Formula & Space group & Theory & N(E) within ~0.2 eV of E$_F$ [states/eV per atom] & Modulus of rigidity (Hill average) [GPa] & Young's modulus E in the Hill approximation [GPa] & Elastic stiffness constant C$_{11}$ [GPa] & Elastic stiffness constant C$_{12}$ [GPa] & Elastic stiffness constant C$_{13}$ [GPa] \\
\hline
ZrTiPt & P4/nmm, #129 & hybrid DFT (HSE06) & 0.428 & 60.46 & 160.9 & 250.2 & 106.6 & 139.3 \\